Computed values

PBEsol gives HfO$_2$ in #152 (+1.5% shear strain between [11-20] and [1-100]) a strain energy per atom of 0.272 meV per atom and a τ$_{shear}$ of 0.234 GPa.
PBE+D3(BJ) predicts that Hf3ZrSe8 in P2/m (+1.5% biaxial strain in the (100) plane) has a strain energy per atom of 4.439 meV per atom and a direction-averaged in-plane stress σ$_{ip}$ (positive for tension) of 1.966 GPa.
PBE predicts that η-AuSn$_4$ in #68 (-2.25% biaxial strain in the (001) plane) (remark: doubtful) has a strain energy per atom of 6.355 meV per atom.
PET-OMat-S (machine-learned potential) gives CaSn in #63 (+2% uniaxial strain along [001]) a strain energy per atom of 1.707 meV per atom and an axial stress under uniaxial loading (tensile positive) of 0.877 GPa.